Calculated properties

According to PBEsol, F on O's site in monoclinic ZrO2 (P21/c) (threefold O site, charge +1) has a distance between F and its nearest Zr neighbour of 2.16 Å, a F–Zr stretching force constant for the nearest Zr atom of 3.7 eV/Å², a separation of fluorine from its 2nd nearest neighbouring zirconium atom of 2.19 Å, a bond-stretching force constant between fluorine and its 2nd closest zirconium atom of 2.5 eV/Å², a F–Zr distance (3rd nearest Zr atom) of 2.29 Å and a F–Zr stretching force constant for the 3rd nearest Zr atom of 1.3 eV/Å².

According to r²SCAN+rVV10, the O adatom on freestanding 1L b-Sb (buckled antimonene) (remark: depends on the cell's size; not checked against measurements) has an E_f(q = 0), O2 gas reference of -1.41 eV.

According to r²SCAN+rVV10, the band of the antisymmetric Al-N stretch of NH bonded to three Al (mixed with the skeletal bend at NH bonded to three Al; skeletal bend at Al bonded to three N and O; 9 modes per cell) on (10-10) face of AlN whose topmost Al atoms each carry one OH and whose topmost N atoms each carry one H (cell area 0.9 nm²) has an intensity-weighted average harmonic wavenumber of 655 cm^-1 and a harmonic vibrational frequency upon H-to-D isotopic substitution of 609 cm^-1.

At the r2SCAN level, an O atom (bonded to 2 Ga and 1 Zn; 2.73 Å from the defect) at interstitial H (charge +1; as a hydroxyl; nearest metals In at 2.6 Å, Ga at 2.6 Å, In at 2.7 Å, Ga at 2.7 Å and Ga at 3.0 Å) in amorphous In-Ga-Zn oxide (In:Ga:Zn = 2:2:1) (remark: not checked against measurements; a learned potential made the glass; without the cell's charged background, about 0.2 eV higher per unit of positive charge; with the core hole its sign may differ) shows an O 1s BE shift (initial state only) vs. mean O BE of the defect-free film of 0.38 eV and a ΔE_B(O 1s, initial state) with respect to the same site in the defect-free cell of 0.10 eV.

According to scalar-relativistic LDA, the isolated neutral Ge–Pt diatomic system (lowest-energy electronic solution found, head-on encounter, energy as E_CM) (remark: not checked against measurements; lacks spin-orbit coupling, which matters here) has a distance of closest approach at 1 eV of 1.653 Å, a distance of closest approach at 3 eV of 1.613 Å, a distance of closest approach at 10 eV of 1.513 Å, a distance of closest approach at 30 eV of 1.357 Å, a distance of closest approach at 100 eV of 1.133 Å and a distance of closest approach at 300 eV of 0.905 Å.

At the r²SCAN+rVV10 level, the etch step (*Si)2(*SiH)Si(NH2) + H2O(g) + H2O(g) → (*Si)2(*SiH)Si(OH) + H2O(g) + NH3(g) (H2O replacing NH2, with a second H2O as the proton's relay) on Si(100)-(2×1), with one NH2 and one H on each dimer, and every NH2 on the same side of the row (1.18 nm² cell) (remark: this method missed its lab check on barriers) shows a ΔE‡ relative to the adsorbed reactants of 0.90 eV, a transition-state energy relative to the separated reactants of -0.26 eV and an E(TS) − E(adsorbed products) of 0.86 eV.

According to PBEsol on rescaled r²SCAN geometries, a free-standing 1.04 nm thick (100) film of RuAl (Pm-3m) (7 atomic planes, Al termination on each side, ordered H adsorption on the top surface at 5.6 atoms nm⁻²) (remark: this method missed its lab check on elements' work functions) has an average work function of the top and bottom surfaces of 4.25 eV.

According to r2SCAN, an O atom (bonded to 3 Ga; 2.70 Å from the defect) at an O vacancy (charge +2; the missing O was bonded to 2 In and 1 Zn; nearest metals In at 2.2 Å, Ga at 2.4 Å, Zn at 2.7 Å, Ga at 3.0 Å and In at 3.0 Å) in a-InGaZnO4 (remark: such values missed their lab check; a learned potential made the glass) has a C_Q (e²qQ/h) of ¹⁷O of 5.12 MHz and an EFG asymmetry parameter η of 0.23.

According to DLPNO-CCSD(T)/CBS//B3LYP-D4 plus ωB97M-V/SMD solvation, the aqueous reaction H3PO4 + Zn(OH)(OIn(OH)2(H2O))(H2O)2 → Zn(OH)(OP(O)(OH)2)(H2O)2 + In(OH)3(H2O) (undissociated molecules at 1 mol/L in pure water, no explicit solvent) (remark: checked against only a few measurements) has a ΔG_rxn at 25 °C of -15.4 kJ/mol.

According to B2GP-PLYP-D3(BJ)//ωB97X-D3(BJ), the gas-phase dissociative electron attachment e⁻ + iPrOH → (CH3)2COH + H⁻ (parent molecule: isopropanol) (remark: not checked against measurements) has a thermodynamic threshold (T = 0 K) of 3.36 eV.

At the HSE06 on r²SCAN geometries level, an O atom (bonded to 3 Ga; 2.67 Å from the defect) at interstitial H (charge -1; as H on metal; nearest metals Zn at 1.7 Å, Ga at 1.8 Å, In at 2.6 Å, Ga at 3.2 Å and Zn at 3.2 Å) in amorphous mixed oxide of indium, gallium and zinc in the atomic proportions 3:1:2 (remark: such values missed their lab check; a learned potential made the glass; usually not the lowest form at this charge) shows a C_Q (e²qQ/h) of ¹⁷O of 5.22 MHz.

According to rev-vdW-DF2, BOC(CH3)(CHC(CH3)(O)) adsorbed on Ru(10-15) (remark: this method missed its lab check) has a formation energy (gas-phase reference states: BH3, H2O, CH4, H2) of 0.98 eV.